Calculated properties

With HSE06, we obtain for tetragonal In4RhLaSi2 (P4/mmm) a lowest optical phonon at the zone centre (negative if imaginary) of 52.31 cm⁻¹.
Calculations on rhombohedral Ag6SeO6 (R-3) with HSE06 (remark: doubtful: it relaxed to a cell whose proportions differ from the given one's by over 8%) yield a calculated smallest direct gap of 1.400 eV.